Crystal & System & Theory & Average Bader charge of F [e] \\
\hline
polar Pca2₁ Hf$_{0.5}$Zr$_{0.5}$O$_{2}$ with cation-site Ga and anion-site F fractions of 3.12% and 1.56% respectively & stress-free, one quasi-random Zr16Hf15GaO63F cell & r2SCAN+rVV10 & -0.80 \\